Computed values

| compound | system | theory | site spin magnetisation (Voronoi-cell integration) [electrons] |
|---|---|---|---|
| beta-silicon nitride | point defect Ag_Si, charge 0, spin 3/2, about Cs symmetry, nucleus: Si with 4 N at 1.72 to 1.73 Å, 1.73 Å from the atom with the most spin, the higher in axial coupling's size of 2 such | r2SCAN on HSE06 geometries | 0.005 |